First-principles data

CsBa4Ag4 (Pmmn, #59) by r2SCAN+rVV10 => formation energy -0.19 eV per atom
Sc5ZrN6 (C2/m) by r²SCAN => elongation of the equilibrium shape 1, flatness of the equilibrium shape 1, share of the equilibrium shape on its main form of face 67 %, mean surface energy of the equilibrium shape 1.43 J/m², formation energy of a 5 nm particle -2.026 eV per atom, sphericity of the equilibrium shape 0.81
inverse spinel manganese gallate (P4122, #91) by r2SCAN+U => formation energy -2.12 eV per atom
In3Al5O12 (Ia-3d) by HSE06 => net magnetic moment 0.00 μB per atom
Y2CI2 (P-3m1) by r2SCAN+rVV10 => theoretical band gap 0.76 eV
LiSnP (P63mc, #186), (10-13) face by r2SCAN+rVV10 (remark: perhaps lowered by a distortion) => surface energy 0.57 J/m²
CsAg7Bi8F32 (Immm, #71), (010) face by r²SCAN => surface energy 0.34 J/m²
half-Heusler yttrium platinum antimonide by r2SCAN+rVV10 => net magnetic moment 0.00 μB per atom
KZr14S12 (Cmmm, #65) by r²SCAN => shear modulus 30 GPa, Young's modulus 79 GPa
K2Ba4SbAsO2 (Cmcm, #63) by r2SCAN+rVV10 => theoretical band gap 0.73 eV
NaNpO3 (Pnma, #62) by r²SCAN => volume 14.0 Å³ per atom
RbKCuP (Pbcm, #57) by r2SCAN+rVV10 => volume 26.9 Å³ per atom
Ba4Nb9HO16 (P4/nmm, #129) by r²SCAN => volume 13.4 Å³ per atom
CsLa3Hf4Sb2Te2O24 (P-3) by r²SCAN => bulk modulus 89 GPa
Zn2InCl5 (Fd-3m, #227) by r2SCAN+rVV10 => net magnetic moment 0.00 μB per atom
Zn4NiS5 (I-4) by HSE06 => theoretical band gap 2.15 eV